r²SCAN ΔSCF on r²SCAN+rVV10 geometries predicts that a surface Ru atom (bonded to 2 H and 9 Ru; level with the adsorbate-free surface's top heavy atom; one of 2 alike) beside reacted CF2 (turned into CHF2 (with H from the slab, on Ru)) on Ru(0001), with a full layer of H in fcc hollows (coverage 0.99 per nm²) (remark: its lab check passed, but had no case like this; other products may be lower) has a core-level Ru 3d5/2 binding energy (from the Fermi level, calibrated to one measured line) of 279.71 eV, a core-level Ru 3d5/2 binding-energy shift (relative to the substrate's own line) of -0.28 eV, an initial-state part of the Ru 3d5/2 shift (relative to the substrate's own line) of -0.22 eV and a final-state (screening) part of the Ru 3d5/2 shift (relative to the substrate's own line) of -0.06 eV.